Simulation summary

| crystal | space group | functional | computed energy gap [eV] |
|---|---|---|---|
| KGaSi₂O₆ | C2 | r2SCAN meta-GGA | 5.2 |
| CuZn(OH)4 | P21 | r2SCAN+rVV10 | 1.8 |